LaCu2Al (P63/mmc) / LDA (VWN) / calculated electronic band gap 0.00 eV
Hf₂N₂S (No. 194) / hybrid DFT (HSE06) / calculated electronic band gap 1.77 eV
PdSe2F (C2221) / hybrid DFT (HSE06) / calculated electronic band gap 0.00 eV
AlGaSc₂N₄ (No. 123), at p = 2.5 GPa / DFT (PBEsol) / calculated electronic band gap 0.45 eV